With r2SCAN, we obtain for the neutral point defect S<sub>i</sub> in trigonal WTaS<sub>2</sub>Se<sub>2</sub> [P3m1, #156] (24-atom cell, from the pure elements) (remark: doubtful: it includes the strain energy of another functional's geometry) a formation energy of 1.87 eV.

Calculations on monoclinic zinc diphosphide(001) surface (7.4 Å film) with PBE yield a mean distance to the closest neighbouring atom of 2.212 angstrom, a film thickness (nucleus to nucleus) of 6.393 angstrom and a min. internuclear distance of 2.089 angstrom.

With PBEsol, we obtain for the (001) surface of orthorhombic CoB (cobalt monoboride) [Pnma, #62] (7.8 Å film) a mean distance to the closest neighbouring atom of 1.904 angstrom, a film thickness (nucleus to nucleus) of 6.558 angstrom and a min. internuclear distance of 1.734 angstrom.

Calculations on monoclinic Hg<sub>3</sub>MgGe<sub>2</sub>Se<sub>8</sub> [C2, #5] with PET-OMat-S (machine-learned potential) yield a v<sub>t</sub> (polycrystal) of 1.599 km/s and a θ<sub>D</sub> from elastic constants of 174.4 K.

With r2SCAN, we obtain for the (100) surface of Sc2Ni2Sn [P4/mbm] (7.0 Å film) a DOS within ~0.2 eV of E<sub>F</sub> of 0.664 states/eV per atom.

Calculations on a slab model of the (110) surface of AlAs (aluminum arsenide) (about 14 Å thick) with r2SCAN yield a computed bandgap energy of 1.23 eV.

Calculations on the neutral point defect F<sub>i</sub> in tetragonal ZrGeO<sub>4</sub> (zirconium germanate) [P4/nbm, #125] (24-atom cell) with LDA (remark: doubtful) yield a total spin magnetic moment of the cell of 0.437 μB and a largest local spin magnetic moment μ<sub>spin</sub> of 0.027 μB.

With r2SCAN, we obtain for the point defect Zr<sub>Ti</sub> (site 3 of 3) in tetragonal Al<sub>9</sub>Nb<sub>3</sub>Ti<sub>4</sub> [P4/mmm, #123] (1 in 8) a substitution energy of -0.11 eV.

Calculations on a 2D sheet of orthorhombic MoWSSe<sub>3</sub> [Pmn2<sub>1</sub>, #31] (3 layers) with HSE06@PBE yield a computed lowest direct band-gap energy E<sub>dir</sub> of 1.479 eV.

With PBEsol, we obtain for the (11-20) surface of TaVN2 [P-6m2] (7.1 Å film) an E<sub>vac</sub> − E<sub>F</sub> of 4.17 eV.

With LDA, we obtain for C54 titanium digermanide [Fddd, #70] a DOS within ~0.2 eV of E<sub>F</sub> of 0.374 states/eV per atom.

Calculations on rhombohedral ordered Hg<sub>0.5</sub>Zn<sub>0.5</sub>Te(11-20) surface [R3m, #160] (4.4 Å film) with PBEsol yield a CBM depth below vacuum of 3.55 eV.

With PBEsol, we obtain for the point defect Co<sub>Fe</sub> in orthorhombic NiFeB<sub>2</sub> [Amm2, #38] (16.7% Co) a unit-cell parameter a of 3.000 angstrom, a lattice parameter b of 2.845 angstrom, a lattice parameter c of 7.261 angstrom, a mean dopant–neighbour distance over the 7 closest atoms of 2.114 angstrom and a volume change per atom of -0.195 %.

With PET-OMAD-S (machine-learned potential), we obtain for the neutral point defect Va<sub>Ta</sub> in rhombohedral TaHfCN [R3m, #160] (28-atom cell, from the pure elements) a formation energy of 3.13 eV.

With PET-OMAD-S (machine-learned potential), we obtain for tetragonal B<sub>2</sub>SbAs [P-4m2, #115] a θ<sub>D</sub> from elastic constants of 498.2 K.

With PET-OMat-S (machine-learned potential), we obtain for orthorhombic BiIn<sub>2</sub>Ni<sub>6</sub>Sb [Pmm2, #25] a bulk modulus K of 117 GPa.